When monoclinic TCNE (C6N4) (space group P2_1/c) is calculated with the study of doping limits (r²SCAN+rVV10, against HSE06's band edges), the n-type dopability limit below the conduction-band minimum (CBM) is -1.26 eV, the p-type dopability limit above the valence band edge is 0.93 eV and the larger of the doping-limit offsets E_C − E_lim(n) and E_lim(p) − E_V is 0.93 eV.
When cubic BaSrGaTaO6 (space group F-43m) is calculated with DD-r²SCANH with spin-orbit coupling, the calculated bandgap is 6.38 eV.
We ran RPBE on orthorhombic VFe14Ge (001) (space group Cmmm) and found that its RPBE adsorption energy of O is -0.861 eV.
When orthorhombic Sc2Si (space group Pnma) is calculated with r²SCAN, the volume per atom is 20.4 Å3/atom.
When trigonal Ba2Pd12Bi7 (space group P-3) is calculated with r²SCAN+rVV10, the D_calc is 10.92 g cm⁻³, the formation energy ΔE_cp relative to the most competing phases is 40 meV atom⁻¹, the cohesive energy of the solid is 4.04 eV atom⁻¹ and the total DOS at the Fermi energy is 0.50 per eV per atom.
We ran r²SCAN on tetragonal Mo2RuB2 (space group P4/mnc) and found that its shear modulus is 148 GPa and its elastic modulus is 386 GPa.
We ran the study of a defect (r²SCAN, against HSE06's band edges) on an Y self-interstitial (Y_i) in rhombohedral YBiO3 (space group R3c) and found that its ΔH_f of the defect at E_F = E_VBM + E_g/2 in its most favorable growth limit is 3.93 eV and its interstitial E_f at E_F = E_g/2 (elemental chemical potential) is -2.44 eV.
We ran r²SCAN on triclinic CaHf7O15 (space group P1) and found that its volume per atom is 11.7 Å3/atom.
We ran r²SCAN+rVV10 on rhombohedral La2Te (10-17) (space group R-3m) and found that its work function is 2.83 eV.
We ran r²SCAN+rVV10 on monoclinic C4P2F12 (10-2) (space group P2_1/c) and found that its surface energy is 0.09 J/m².
When the (010) surface of Ga3SbTe3 (space group Cm) is calculated with r²SCAN+rVV10 (remark: about 0.4 eV more on a face of like energy), the CBM depth below vacuum (semi-local functional) is 4.32 eV and the semilocal IP is 4.64 eV.
We ran LDA on tetragonal ScB4 (space group P4/mbm) and found that its ΔH_f is -0.50 eV atom⁻¹.
When cubic Sc6Mg2C (110) (space group Fm-3m) is calculated with r²SCAN+rVV10, the surface energy is 1.50 J/m².
We ran the study of a defect in DD-RSH-CAM (with r²SCAN+rVV10's lattice and size correction) on interstitial K in α-P4S3 (space group Pnma) and found that its E_C − E_D (DD-RSH-CAM) is 0.59 eV, its defect acceptor ionization energy E_A − E_V from DD-RSH-CAM is 3.61 eV and its min(E_T − E_V, E_C − E_T) for the deepest defect level in DD-RSH-CAM is 0.59 eV.
We ran HSE on Tl2HfO3 (space group P21/m) and found that its calculated lowest direct bandgap is 2.87 eV.
We ran r²SCAN on hexagonal GaTi3N2 (space group P6_3/mmc) and found that its logarithmic average phonon frequency ω_log in r2SCAN is 35.5 meV, its r2SCAN London penetration depth λ_L in the clean limit is 90 nm, its intrinsic coherence length ξ_0 from r²SCAN is 40 nm, its relative width of the superconducting gap distribution on the Fermi surface (r2SCAN functional) is 42 % and its electron–phonon coupling constant times mean square phonon energy in r2SCAN is 1205 meV².